Simulation summary

Q: What does PBE+D4 give for a 2D slab of As4P3I3 (Cm, monoclinic) (2L) (remark: doubtful)?
A: The electron affinity χ is 5.19 eV.

Q: What does r²SCAN give for anti-CdCl2-type Cs2O(11-20) surface (R-3m, rhombohedral) (6.2 Å thick film)?
A: The electron affinity χ is 1.21 eV.
As measured, Cs2O (R-3m) has an electron affinity of 0.6 eV.

Q: What does PBE+D3(BJ) give for ordered GaSe0.5S0.5 (P63mc, hexagonal)?
A: The unit cell dimension a is 3.692 angstrom, the lattice parameter c is 15.71 angstrom, the density is 4.486 g/cm³, the average nearest-neighbour interatomic distance is 2.418 angstrom and the average interlayer distance d is 7.853 angstrom.

Task: estimate the r2SCAN+D3(BJ) result for Ga3PAs2(11-20) surface (P3m1, trigonal) (9.9 Å thick film) (remark: doubtful: it includes the strain energy of another functional's geometry).
Answer: E_surf 0.92 J m-2

Task: estimate the r²SCAN result for HfTi2NiSi4 (Pm, monoclinic).
Answer: mean density of states in a window of roughly ±0.4 eV centred on EF 0.524 states/eV per atom

Q: What does GGA-PBE give for MgSnSiO5 (Amm2, orthorhombic) (remark: doubtful)?
A: The hole effective mass (harmonic mean over directions) is 2.751 mₑ.

Q: What does LDA (VWN) give for NaAgLi2S2 (P-4m2, tetragonal)?
A: The theoretical band gap Eg is 1.41 eV.

Task: estimate the HSE06@PBE result for chalcopyrite AgGaTe2(110) surface (8.9 Å thick film).
Answer: theoretical lowest direct bandgap 2.078 eV
Experiment gives bulk AgGaTe2 (chalcopyrite, I-42d) a band gap of 1.35 eV.

Q: What does rev-vdW-DF2 give for a 2D slab of CoI2 (P-3m1, trigonal) (4L)?
A: The mean density of states in a window of roughly ±0.2 eV centred on EF is 0.852 states/eV per atom, the spin polarisation in the vicinity of the Fermi level is 97.80 % and the largest local magnetic moment (spin contribution) is 0.905 μ_B.

Task: estimate the GGA-PBEsol result for Pd(111) surface (17.9 Å thick film).
Answer: E_surf 1.78 J m-2
Measurements on Pd (fcc, Fm-3m) find a mean surface energy of 2.1 J/m².

Task: estimate the HSE result for a thin film exposing the (001) face of Sc2InN3 (thickness ≈ 10 Å, indexed as {110} in the underlying cubic cell).
Answer: electron affinity χ 2.56 eV

Task: estimate the RPBE result for PtSn4-type IrSn4 (remark: doubtful).
Answer: mean density of states in a window of roughly ±0.2 eV centred on EF 0.429 states/eV per atom

Task: estimate the GGA-PBEsol result for HfTa2Ge6 (C222, orthorhombic).
Answer: ΔHf -0.41 eV/atom

Task: estimate the r²SCAN result for RbBi2 (Fd-3m, cubic).
Answer: unit cell dimension a 9.645 angstrom
When it is measured, a = 9.609 Å (C15).

Q: What does GGA-PBEsol give for the point defect In_Ge (site 5 of 6) in ordered Ge0.375Si0.625 (R3m, rhombohedral) (sublattice concentration 1/18)?
A: The unit cell dimension a is 3.912 angstrom, the lattice parameter c is 77.06 angstrom, the ⟨dNN⟩ (dopant site, 4-fold coordination) is 2.552 angstrom and the relative change in volume per atom is 0.820 %.

Task: estimate the GGA-PBEsol result for a (100) film of InSb (about 12 Å thick, with As for the outermost Sb).
Answer: E_vac − EF 4.45 eV